DFT results

Q: What does r²SCAN+D3(BJ) give for a 2D slab of monoclinic VZr2Hf2Se10 (C2/m, no. 12) (1 layer)?
A: The ⟨d_NN⟩ is 2.616 Å, the thickness d from the bottommost to the topmost atom is 3.320 Å, the unit-cell parameter a is 3.734 Å and the lattice parameter b is 32.02 Å.

Q: What does HSE give for tetragonal HfSc3Mg2 (P4/mmm, no. 123) (remark: doubtful)?
A: The ν_H is 0.227.

Q: What does DFT-LDA give for triclinic Sn4Ir3 (P-1, no. 2)?
A: The density of states N(E) averaged over approximately E_F ± 0.4 eV is 0.535 states/eV per atom.

Q: What does HSE give for Zr_Tm in MgAgAs-type SnAuTm (1 in 8)?
A: The density of states N(E) averaged over approximately E_F ± 0.4 eV is 0.557 states/eV per atom, the spin polarization near the Fermi level is -78.21 %, the cell spin magnetic moment is 13.54 μ_B and the largest single-site spin moment (m_max) is 2.006 μ_B.

Task: estimate the r²SCAN+SOC result for the orthorhombic Mo5W6Nb (001) surface (Immm, no. 71) (13.4 Å film).
Answer: work function 4.7 eV

Q: What does GGA-PBEsol give for the monoclinic Nb2Te3 (010) surface (P2_1/m, no. 11) (3.6 Å film)?
A: The density of states N(E) averaged over approximately E_F ± 0.2 eV is 0.930 states/eV per atom.

Task: estimate the MACE-MPA-0 (machine-learned potential) result for hexagonal Al3PtCo2Zr3 (P-62m, no. 189).
Answer: minimum optical phonon frequency ω_min at the Γ point (imaginary modes negative) 92.89 cm-1

Task: estimate the PET-OMat-S (machine-learned potential) result for tetragonal Ni2Co3Si5 (P4/mmm, no. 123).
Answer: bulk elastic modulus 192 GPa